Formula, Symmetry, System, Method, Cell volume per atom [Å^3/atom]
CSi5, P-6m2, -0.5% biaxial strain in the (0001) plane, r2SCAN meta-GGA, 16.5